Computed values

compound  system  theory  remark  O 1s core-level shift with respect to the mean binding energy in the interior of a-Al2O3 without the defect [eV]
amorphous HfO2/amorphous Al2O3 heterostructure  O atom (bonded to 1 H at 0.96 Å and 2 Al at 1.89 to 1.99 Å; bonded to the added H; 2.6 Å into the amorphous Al2O3 from the interface) at interstitial H (charge +1; 1.9 Å into the amorphous Al2O3 from the interface) in a stack  HSE06 ΔSCF  atoms' shifts narrowly missed their lab check; one small model of the interface  2.53